DFT results

We ran r2SCAN+rVV10 on Cs<sub>3</sub>Pu<sub>4</sub>Br<sub>12</sub> (Immm) and found that its DOS at E<sub>F</sub> with SOC is 0.76 per eV per atom.